First-principles data

crystal	symmetry	system	theory	remark	result
CaZrIr2	P4/mmm, no. 123	(110) slab, film thickness 6.8 Å	v2-sregTM	-	density of states within about 0.2 eV of the Fermi level 0.655 states/eV per atom
Nb3Mo3Pt2	R32, no. 155	-	SevenNet-0 (machine-learned potential)	-	transverse speed of sound in a polycrystal 1.872 km/s; elastic Debye temperature 247.3 K
CrSeBr (chromium selenide bromide)	P3m1, no. 156	neutral missing Se atom (v_Se), 27-atom supercell	r²SCAN+rVV10	-	net spin moment of the cell 29 μB; largest spin moment on one atom 3.442 μB
ordered Sn0.25Ge0.75	R3m, no. 160	neutral missing Ge atom (v_Ge) (site 3 of 6), 32-atom supercell	r²SCAN+SOC	-	density of states within about 0.4 eV of the Fermi level 0.135 states/eV per atom
Tl2PtCl6	Fm-3m	-	HISS	-	theoretical widest gap near the Fermi level 3.548 eV; theoretical gap between filled and empty levels 3.548 eV
Rb3TaS2Se2	Fmm2	neutral Se vacancy, 32-atom cell, from the pure elements	HSE06	doubtful: it includes the strain energy of another functional's geometry	formation energy 4.07 eV
rock-salt stannous selenide	-	N dopant on a Se site (N_Se), site fraction 1/16	PBEsol	-	theoretical gap between filled and empty levels 0.000 eV
Cd2Zn3S3Se2	Cm, no. 8	-	HSE06	-	lattice constant a 6.975 Å; lattice constant b 4.027 Å; lattice constant c 16.81 Å
YTi6Sn4	R-3m	(10-11) surface, 14.5 Å film	PBEsol	-	surface energy 1.75 J/m²
Hf2Zn2Ga	P4/mbm	(100) surface, 6.4 Å film	r²SCAN	-	surface energy 1.80 J/m²
CaIrO3 (calcium iridate)	-	(001)-oriented film, approximately 10 Å thick, with Se on the outermost O sites	PBEsol	-	magnetic moment 0.03 μB per atom
MgCdZnS3	Cm, no. 8	neutral Mg-on-Cd antisite (Mg_Cd), 36-atom supercell, elemental reference states	r²SCAN+rVV10	-	formation energy -1.70 eV